Simulation summary

Compound  Symmetry  Case  Theory  Remark  Average electron effective mass [m_e]
cubic LaAlO3  Pm-3m  -0.8% biaxial strain in the (001) plane  PBEsol  -  0.51
rhombohedral PbSnCl₄  R-3m  -  rev-vdW-DF2  -  0.67
trigonal Cd₂HgS₂Se  P3m1  -  PBE+D3(BJ)  doubtful: the gap is so narrow that the bands may be inverted  0.04
chalcopyrite BeSiN₂  -  -0.8% uniaxial strain along [001]  PBE  -  0.36
orthorhombic B₄PSb₃  Amm2  -  PBE  doubtful  0.33
PbTiO3  Pm-3m  -  LDA  doubtful  0.62
orthorhombic Y₂ZrO₅  Pnma  +2% uniaxial strain along [001]  PBEsol  -  0.56
trigonal Ga₂YBN₄  P3m1  -  optB88-vdW  -  0.53
orthorhombic Sc₂InAl₂N₅  Immm  -  PW91  -  0.64
orthorhombic GeZr₃O₈  Amm2  -  rev-vdW-DF2+U  -  0.76
orthorhombic GaAl₂BN₄  Pmm2  -  r2SCAN+D3(BJ)  -  0.33
monoclinic Na₃F₂Cl  C2/m  -  r2SCAN  -  0.51